calcium palladium antimonide (CaPd2Sb2) [I4/mmm]; DFT-r2SCAN; average Bader volume per Ca atom: 15.6 Å³; average Bader volume per Pd atom: 22.0 Å³; average Bader volume per Sb atom: 27.4 Å³